Computed values

When a freestanding sheet of CGe₁₀P₁₂Si is calculated with HSE03, the electron affinity (EA) is 4.21 eV. When AlO₃Sc(11-20) surface (R3c) (slab thickness = 5.1 Å) is calculated with PBE, the electron affinity (EA) is 2.75 eV. We ran PBE on CsLiO₄Te(100) surface (I-4) (slab thickness = 12.1 Å) and found that its electron affinity (EA) is 3.97 eV. We ran PBEsol on the (11-20) surface of Ge6SiC (P3m1) (3.8 Å film) and found that its electron affinity (EA) is 4.20 eV.